| Crystal | Space group | Method | Real permittivity ε′ at 633 nm | Imaginary part of the relative permittivity at 633 nm |
|---|---|---|---|---|
| Au1 Pt1 Zn6 | C2/m, No. 12 | r²SCAN | -19 | 21 |
| Ba1 Mg5 | P6/mmm, No. 191 | r²SCAN | -17 | 18 |
| ThMn2Si2 | I4/mmm | r²SCAN | 3.0 | 25 |
| Al2 Au1 Ni3 | P4/mmm, No. 123 | r²SCAN | -6.4 | 14 |
| Nb2 Ru3 Zr1 | P4/mmm, No. 123 | r²SCAN | 12 | 24 |
| Ga1 Pd2 Tb1 | Pnma, No. 62 | r²SCAN | -2.3 | 20 |
| Ge1 Ni2 Sr1 | P63/mmc, No. 194 | r²SCAN | -1.1 | 9.6 |
| Nb5 Ni6 Ta2 | R-3m, No. 166 | r²SCAN | -2.9 | 25 |
| Mn1 Pt2 Ti1 | P4/mmm, No. 123 | r²SCAN | 9.3 | 40 |
| Bi1 Ca1 Rh1 | Pnma, No. 62 | r²SCAN | 1.1 | 8.0 |
| La2 Pd4 Zn5 | Fmmm, No. 69 | r²SCAN | -6.0 | 13 |
| BaSr2Ag2 | P4/mbm | r²SCAN | -6.3 | 13 |